- monoclinic YI₃ (yttrium iodide) (space group C2/m): PBE+D3(BJ) calculated band gap 2.50 eV
- tetragonal CdSnO₂ (space group P4mm): r2SCAN+D3(BJ) calculated band gap 0.62 eV
- NbSSe, two-dimensional structure, -1.5% uniaxial strain in its plane, at right angles to a shortest lattice vector: RPBE+SOC calculated band gap 0.00 eV
- trigonal ordered PbS₀.₅Te₀.₅ (space group P3m1): GW (G0W0 from PBE) calculated band gap 0.18 eV
- monoclinic Mg₄Ni₃ (space group C2/m), -4.5% biaxial strain in the (001) plane: DFT-LDA calculated band gap 0.00 eV
- trigonal TaWS₃Se (space group P3m1), -1% biaxial strain in the (0001) plane: DFT-LDA calculated band gap 0.00 eV
- orthorhombic HfGeO₄ (hafnium germanate) (space group Cmmm), +1.8% shear strain between [001] and [100]: GW (G0W0 from PBE) calculated band gap 3.27 eV
- trigonal ordered GaTe₀.₂₅Se₀.₇₅ (space group P3m1), -2.25% uniaxial strain along [1-100]: HSE06@PBE calculated band gap 0.97 eV